Computed values

## ZnTe in F-43m, S on Te's site at the Zn core of the 30° Shockley partial, Burgers vector 1/6⟨112⟩, line along ⟨110⟩, glide plane (111), core structure: glide set, unreconstructed, one defect per 17.3 Å of line
r²SCAN results
nearest-neighbour distance of S in the bulk, charge state 0: 2.41 Å
Löwdin atomic charge on S in the bulk (q = 0): -1.06 e
defect-induced volume change upon relaxation in the bulk, charge 0: -20.6 Å3

## silicon in Fd-3m, no. 227, substitutional S on the Si site at the 90° Shockley partial dislocation, Burgers vector 1/6⟨112⟩, line along ⟨110⟩, glide plane (111), core structure: glide set, with the single-period reconstruction, one defect per 15.4 Å of line
r²SCAN results
nearest-neighbour distance of S in the bulk, charge state +1: 2.44 Å
Löwdin atomic charge on S in the bulk (q = +1): -0.08 e
m_Hirshfeld(S) in the bulk, q = +1: 0.06 Bohr magnetons